Simulation summary

Q: What does transition-state theory on rev-vdW-DF2//r2SCAN+rVV10 give for bis(tert-butylimido)bis(dimethylamido)molybdenum adsorbed on a full inhibitor layer of bis(dimethylamino)dimethylsilane (bound by SiMe2(NMe2)2 → SiC6H17N2* + ½ H2; 2.0 per nm²), less one molecule per cell, on bare Mo(110) (1.54 nm² cell) (remark: not checked against measurements; the inhibitors move aside, over an unknown barrier; with estimated vibrations)?
A: The Ea(molecular desorption, 250 °C) in the Arrhenius rate law is 1.19 eV, the log10 of the rate constant for non-dissociative desorption in s⁻¹ at 150 °C is 9.1 and the log10 of the rate constant for non-dissociative desorption in s⁻¹ at 250 °C is 11.8.